LiPbRhTi (F-43m), keeping the LiZrRhPb lattice / optB88-vdW / Poisson's ratio (Voigt–Reuss–Hill average): 0.381 / longitudinal wave velocity of the polycrystalline aggregate: 3.471 km/s / speed of sound (shear waves, polycrystal): 1.524 km/s / Debye temperature (elastic): 195.2 K
Co8Ir2NiRh (C2) / PET-OMat-S (machine-learned potential) (remark: without LO-TO splitting) / maximum zone-center phonon frequency (no LO-TO splitting): 255 cm⁻¹
CsPSr (P4/nmm) / B3LYP / calculated energy band gap: 2.3 eV
Be2Cd3Se3Te2 (R3m) / r²SCAN / V/N: 26 Å3/atom
Pd2Au8InSn (P-1), -0.75% biaxial strain in the (001) plane / PET-OMat-S (machine-learned potential) / strain-induced change in total energy: 0.533 meV/atom / mean in-plane stress σ_∥ (positive = tensile): -0.610 GPa
Ag2RbTe2Tl (P-3m1), keeping the RbKAg2Te2 lattice / B3PW91 / calculated minimum direct band gap: 1.493 eV
Ge5S4Se (I4/m) / PET-OMat-S (machine-learned potential) / enthalpy of formation: -0.2 eV per atom
C8H18As2O4 (C2/m) / HSE06+D3 / lattice constant b: 6.926 Å / lattice constant c: 8.079 Å / crystal density: 1.592 g/cm³ / average distance from each atom to its closest neighbor: 1.146 Å / β (conventional cell): 110.6 ° / minimum first-shell coordination distance d_min of As: 1.516 Å
Ca2Cu2LaLuSe6 (Pm) / HSE06 / V/N: 25 Å3/atom
C6F4I2 (P21/c), at 0.5 GPa / HSE12 / calculated minimum direct band gap: 4.402 eV
epsilon-I4Te / LDA / electron effective mass: 1.31 mₑ
21R-SiC (R3m), at 4 GPa / r²SCAN / calculated minimum direct band gap: 3.389 eV; vs experiment: SiC (3C, F-43m) at ambient pressure: smallest direct gap = 6.0 eV (298 K)
Mg5TiZr4 (P4/mmm) / HSE06 / DOS near E_F (about ±0.2 eV): 0.386 states/eV per atom
Hf2Zn3Al3 (Pmmm) / r²SCAN / cell parameter a: 4.021 Å / lattice constant b: 4.031 Å / lattice constant c: 7.994 Å / crystal density: 8.126 g/cm³ / average distance from each atom to its closest neighbor: 2.826 Å / minimum first-shell coordination distance d_min of Al: 2.827 Å
In3Al3N2As4 (P3m1) / r2SCAN+D3(BJ) (remark: doubtful: it includes the strain energy of another functional's geometry) / enthalpy of formation: -0.2 eV per atom
C3Cr2La2 (C2/m) / WC / V/N: 15 Å3/atom